Computed values

crystal & symmetry & functional & computed band gap Eg [eV] \\
\hline
Co2Pt3PdNi2 & Pmm2 & PBE & 0.0 \\